Computed values

Within r2SCAN+rVV10, C12H13N7O3 in P-1 is found to have an E_form of -0.24 eV/atom.
Sr2PtAgSn2 in Pmc2_1 was studied in r²SCAN, where its mean net atomic charge of Sr from Bader analysis equals 1.37 e, its mean net atomic charge of Pt from Bader analysis equals -1.45 e, its mean net atomic charge of Ag from Bader analysis equals -0.77 e and its mean net atomic charge of Sn from Bader analysis equals -0.26 e.
Within r²SCAN, HfRu2RhB in P4/mmm is found to have a 5d orbital population per Hf atom (occupied states) of 2.7, a centre of gravity of the occupied Hf 5d states with respect to the Fermi energy of -2.79 eV, a 4d orbital population per Ru atom (occupied states) of 7.3, a centre of gravity of the occupied Ru 4d states with respect to the Fermi energy of -2.71 eV, a 4d orbital population per Rh atom (occupied states) of 8.2 and a centre of gravity of the occupied Rh 4d states with respect to the Fermi energy of -3.37 eV.
Within r2SCAN+rVV10, CaNb2F12 in C2 is found to have a calculated smallest direct band-gap energy Eg,dir of 6.21 eV.